Calculated properties

Task: estimate the TASK result for V_Ga near the interface of Al2O3 with the As-terminated (001) face of In0.5Ga0.5As (5.4 Å into the In0.5Ga0.5As from interface 1, the upper As-terminated (001) face of In0.5Ga0.5As against Al2O3, at a site bonded to 4 As) (remark: one site in one model; one charge is only metastable; the defect moves or rebonds away from this site; the same calculation in HSE06 missed its lab check).
Answer: transition level above valence band of In0.5Ga0.5As (+3/+2) -0.06 eV, transition level above valence band of In0.5Ga0.5As (+3/+1) -0.28 eV and transition level above valence band of In0.5Ga0.5As (+2/+1) -0.51 eV

Task: estimate the r2SCAN + T-matrix and Boltzmann transport result for O on Sb's site in zinc-blende GaSb (F-43m) (charge -1, O relaxed off the site, no free-carrier scattering) (remark: this method missed its lab check on dopants that give free carriers; the defect's scattering is probably a little low).
Answer: lattice thermal conductivity at 300 K (1e17 defects/cm³) 36.1 W/(m K), lattice thermal conductivity at 300 K (1e18 defects/cm³) 34.8 W/(m K), lattice thermal conductivity at 300 K (1e19 defects/cm³) 27.0 W/(m K), lattice thermal conductivity at 300 K (1e20 defects/cm³) 12.2 W/(m K) and lattice thermal conductivity at 300 K (1e21 defects/cm³) 3.90 W/(m K)

Task: estimate the PBEsol result for the band of the O-H stretch of OH bonded to Hf and Si (one mode per cell) at the reacting site before the step Hf-O-H* + GaMe3 → Hf-O-GaMe2* + CH4 (earlier: HfCl4 binds at O-H and loses Cl as HCl, then H2O replaces the grafted group's Cl with OH, releasing HCl (three times)) on α-cristobalite SiO2(101) surface with 4.9 single silanol groups per nm² (1.6 nm² cell) (remark: not checked against measurements).
Answer: infrared intensity (per cell, field normal to the surface) 23 km/mol

Task: estimate the r2SCAN+rVV10 result for the reaction N(g) → N(surface) on tungsten (110) surface, bare before adsorption, with 14.2 × 10¹⁴ N atoms/cm² adsorbed (0.85 nm² cell) (remark: this method missed its lab check; a rebuilt layer, which a real surface needn't reach).
Answer: mean reaction energy (from zero up to this coverage) -6.30 eV

Task: estimate the transition-state theory on PBEsol result for a single Ni adatom at a type-A step edge (square microfacet) of Ti(0001) (remark: the same calculation in r2SCAN+rVV10 missed its lab check on barriers; the program warned about an electronic state).
Answer: rate per path of hopping on the terrace (25 °C) 4.4e+08 s⁻¹, rate per path of hopping on the terrace (100 °C) 2.6e+09 s⁻¹, rate per path of hopping on the terrace (250 °C) 1.9e+10 s⁻¹ and rate per path of hopping on the terrace (400 °C) 5.9e+10 s⁻¹

Task: estimate the r2SCAN on HSE06 geometries result for the Al_Hf-F_O complex in ordered Hf0.5Zr0.5O2 (Pc) (polar orthorhombic phase, Hf and Zr in alternate (001) planes, charge -1, spin 1/2, on the O site with 2 Hf and 1 Zr at a mean 2.11 Å, about C1 symmetry, nucleus: O with 2 Zr at 2.13 to 2.18 Å and 2 Hf at 2.13 to 2.29 Å, 2.18 Å from the atom with the most spin).
Answer: quadrupole coupling eQVzz/h of ¹⁷O 1.01 MHz and net spin on the atom (in its Voronoi cell) 0.068 electrons

Task: estimate the PBEsol result for Mo at the Rh(111)/3C-SiC(111) coincidence interface with Si-terminated SiC (one solute atom per 0.75 nm², matched at 4:3 surface cells, rotated by 30°, SiC strained by 0.7% and 0.7%) (remark: not checked against measurements; an idealized interface, with no sites tried inside the SiC).
Answer: segregation energy from a substitutional site in bulk Rh (negative if bound) (most stable site) -0.08 eV

Q: What does r2SCAN give for an O atom (bonded to 3 In and 1 Zn; 3.36 Å from the defect) at interstitial H (charge -1; as H on metal; nearest metals In at 1.8 Å, In at 1.9 Å, Zn at 2.7 Å, Zn at 3.0 Å and In at 3.2 Å) in amorphous phase of In-Ga-Zn-O with 2:1:1 cation stoichiometry (remark: not checked against measurements; a learned potential made the glass; usually not the lowest form at this charge; without the cell's charged background, about 0.2 eV higher per unit of positive charge; with the core hole its sign may differ)?
A: The initial-state O 1s binding-energy shift (relative to its element's mean in the defect-free film) is -0.53 eV and the initial-state O 1s binding-energy shift (relative to the same atom without the defect) is 0.38 eV.

Task: estimate the HSE06 on r2SCAN geometries result for an additional tungsten atom in the amorphous GeS2 matrix (mean over cells' lowest sites) (remark: not checked against measurements; a learned potential made the glass; the guest binds to a flaw of the glass in some cells; charge or spin leaves the guest in some cells; an electronic state is unsure).
Answer: transition level above valence band (+1/0) 0.50 eV

Task: estimate the r2SCAN+rVV10 result for ferroelectric t-PbTiO3(001) (P4mm) between (001)-oriented iron plates with no voltage across them (17 cation planes thick, ending in PbO, bcc Fe strained to fit the film, abrupt single-domain model) (remark: this method missed its lab check; carriers spilled into the film in r2SCAN+rVV10, so barriers and fields reflect a pinned band edge, not the interface; includes any change in the interface's bonding).
Answer: effective screening length 0.034 Å

Q: What does a mean-field microkinetic model on rev-vdW-DF2 (worse than guessing on published processes) give for thermal ALD of Rh on Rh(100) from Rh(cod)Cp, then O2 (doses: 10 Pa for 2 s then 100 Pa for 10 s, with 5 s purges, cod: 1,5-cyclooctadiene) (remark: this model missed its lab check; the model has no sink for the precursor's carbon, so any that stays limits growth; saturation is unsure, as dense layers rebuild the surface; no growth of Rh, with solid RhO2 favoured; that may be false, as this functional puts deposition too far uphill)?
A: The net Rh growth per cycle (100 °C) is 0.00 atoms/nm².

Q: What does r2SCAN+rVV10//rev-vdW-DF2 give for the reaction Ru(EtCp)2* → Ru(EtCp)* + (EtCp)* on Al-terminated RuAl(100) precovered with 6.2 CH3 per nm² (1.61 nm² cell) (remark: the same calculation in rev-vdW-DF2 missed its lab check on clean surfaces' barriers; only an estimate, as no saddle converged)?
A: The activation barrier from the adsorbed reactant is 2.68 eV and the energy of the transition state relative to the gas-phase reactant is 1.71 eV.

Q: What does PBEsol give for Ca-alloyed RP Sr5Ti4O13 (2 Sr → Ca per 2 f.u.) (lowest arrangement found, stress-free, space group Cc, the ideal Ruddlesden-Popper cell's axes a ≤ b) (remark: not checked against measurements; includes local shifts around the defects)?
A: The mean polar displacement of Ti along a is 0.027 Å, the mean polar displacement of Ti along b is 0.027 Å and the mean polar displacement of Ti along c is 0.004 Å.

Task: estimate the B3LYP-D4/C-PCM result for the first transition state in the aqueous cleavage of the Si-N bond of Si(OSiH3)(NH2)2-NHSiH3 (a cluster model of silicon oxynitride) by H2PO4⁻ (3 further explicit waters, etchant at 1 mol/L, associative path; at this point: Si-O forms).
Answer: Si-N distance (bond to the leaving group) 1.699 Å, magnitude of the imaginary frequency 48 cm-1, Si-O distance (forming bond) 2.716 Å and angle between the forming bond and the bond to the leaving group 74 degrees

Task: estimate the r2SCAN+rVV10 result for the polar Pca2₁ phase of ZrO2 with 3.12 cat.% Al and 3.12 cat.% V (stress-free, one quasi-random Zr30AlVO64 cell, single domain, axis 1 the long one and 3 along the polarization as counted from fluorite) (remark: not checked against measurements).
Answer: piezoelectric constant d33 -2.5 pm/V, piezoelectric constant d31 -5.9 pm/V, piezoelectric constant d32 -2.9 pm/V, piezoelectric constant d15 -6.8 pm/V, piezoelectric constant d24 13.3 pm/V and piezoelectric constant d33,f of a clamped film (along c) -4.93 pm/V

Q: What does harmonic transition-state theory on RPBE//rev-vdW-DF2 give for hydrogen transfer to the surface (SiH3CH3* → SiH2CH3* + H*) on tetragonal WSi2(112) with Si termination and an initial Si adatom density of 14.5 nm⁻² (1.24 nm² cell) (remark: the surface itself rearranges; the layer rearranges into a lower form than its reference; an adsorbed state may be short-lived; the search may have missed a lower arrangement of the layer)?
A: The log10 of the forward rate constant in s⁻¹ (200 °C) is 6.3, the log10 of the forward rate constant in s⁻¹ (300 °C) is 7.2 and the log10 of the forward rate constant in s⁻¹ (400 °C) is 7.8.